Calculated properties

demicheleite-(Br) (BiSBr) (space group Pnma), -1.2% uniaxial strain along [001]
functional: PBE+D3(BJ)
longest distance from Br to its first shell of neighbours: 3.040 Å
mean transverse strain: 0.372 %

BeBrCl (space group Pbam)
functional: PBE+D3(BJ)
longest distance from Br to its first shell of neighbours: 2.188 Å

CsCaI2Br (space group Pmmm), -1% biaxial strain in the (001) plane
functional: PBEsol
longest distance from Br to its first shell of neighbours: 2.746 Å
strain normal to the (001) plane: 0.636 %

ordered BeI1.25Br0.75 (space group P1), biaxial ε∥ = -0.5%, (001) plane
functional: r²SCAN+D3(BJ)
longest distance from Br to its first shell of neighbours: 2.195 Å
strain normal to the (001) plane: 0.346 %

bromine trifluoride (BrF3) (space group Cmc2_1), +3% [001] uniaxial strain, lateral dimensions fixed
functional: r²SCAN+D3(BJ)
longest distance from Br to its first shell of neighbours: 1.807 Å

MnBr2 (space group C2/m), -0.8% biaxial strain in the (001) plane
functional: r²SCAN+rVV10
longest distance from Br to its first shell of neighbours: 2.679 Å
strain normal to the (001) plane: 0.545 %

indium(I) bromide (InBr) (space group Cmcm)
functional: r²SCAN
longest distance from Br to its first shell of neighbours: 3.285 Å

YTlBr4 (space group Cmmm)
functional: PBEsol
longest distance from Br to its first shell of neighbours: 2.825 Å